crystal	space group	method	lowest zone-center optical phonon frequency (negative if imaginary) [cm^-1]
Ni₃Fe₂Mn	P4/nmm, no. 129	SevenNet-0 (machine-learned potential)	80.72
Al₂Zn₂Sr	I4/mmm, no. 139	PET-OMAD-S (machine-learned potential)	117.5
ScPd7Ga2	I4/mmm	PBEsol	77.91
Zn₃RhCa₂	P6₃/mmc, no. 194	PBEsol	89.35
Au8Ag	I4/mmm	PBEsol	68.28
BaThSb2	R-3m	PBEsol	76.25
AuMg₂Ba	Cmcm, no. 63	PBEsol	50.24
W₅V₃	P4/mmm, no. 123	MACE-MPA-0 (machine-learned potential)	59.46
V5Mn6Si	Cmmm	PBEsol	176.3
InAu₄Sc₅	P4/mmm, no. 123	PET-MAD-S 1.6 (machine-learned potential)	35.57
Ag₅HfMg₄	P4/mmm, no. 123	SevenNet-l3i5 (machine-learned potential)	37.13
CrGeO₄	I4₁md, no. 109	PET-OMat-S (machine-learned potential)	142.7
Ti₃MgO₆	R3̄, no. 148	PBEsol	195.9
Sn₄Pb₂S₃Se₃	P3̄m1, no. 164	PBEsol	31.87
CrTa₅	Cmmm, no. 65	PBEsol	90.78
AuHf₄S₈	F4̄3m, no. 216	PBEsol	55.34
Ba3Au	R-3m	PET-OMAD-S (machine-learned potential)	22.53
Ga₂Pt₂Ba	P4/nmm, no. 129	PBEsol	42.90
Pt4PdAu	P4/mmm	PBEsol	49.07
CoFe₅Mn₂	I4mm, no. 107	PBEsol	204.4
RuLiO₃	Pnma, no. 62	PBEsol	-106.7
BeZnSn2As4	I-42m	PET-MAD-S 1.6 (machine-learned potential)	75.23
HfSn₂SiO₆	R3, no. 146	rVV10	109.2
In₂CuAg₂Au₃	Cm, no. 8	r2SCAN	22.08